formula  space group  system  functional  calculated maximum bandgap in the neighbourhood of the Fermi energy [eV]  calculated energy gap between occupied and unoccupied states [eV]  lab value
InGaZnO4 (indium gallium zinc oxide)  R3m  -  HSE06  2.970  2.970  InGaZnO4 (R-3m): band gap 3.5 eV (single crystal)
SiSSe  C2/m  -  evGW@r²SCAN  4.717  4.717  -
CsH6AsC2Se2  C2/c  -  HSE06  3.458  3.458  -
Mg3Al2GeO8  Cm  neutral O monovacancy (site 3 of 8), 28-atom simulation cell  mBJ  4.586  4.586  -